formula; space group; case; functional; maximum local magnetic moment (r2SCAN+U+V) [μB]
rhombohedral Na2NiPdF6; R3; element: Pd; r2SCAN+U+V (U and V by linear response); 1.76
Cu2MnTe2; C2/m; element: Mn; r2SCAN+U+V (U and V by linear response); 4.51
monoclinic Mn2TaAs2F3; Cm; element: Mn; r2SCAN+U+V (U and V by linear response); 4.29
hexagonal LiMnBr3; P6_322; element: Mn; r2SCAN+U+V (U and V by linear response); 4.63
CrClF2; P42/mnm; element: Cr; r2SCAN+U+V (U and V by linear response); 2.48
monoclinic CoFeF6; P2/m; element: Co; r2SCAN+U+V (U and V by linear response); 4.07
tetragonal palladium(II) fluoride; -; element: Pd; r2SCAN+U+V (U and V by linear response); 1.46
trigonal LiV2F6; P-31c; element: V; r2SCAN+U+V (U and V by linear response); 2.31
rhombohedral Ba5Mn2Te2F10; R-3m; element: Mn; r2SCAN+U+V (U and V by linear response); 4.57
monoclinic K2Mn3S4; P2/c; element: Mn; r2SCAN+U+V (U and V by linear response); 4.34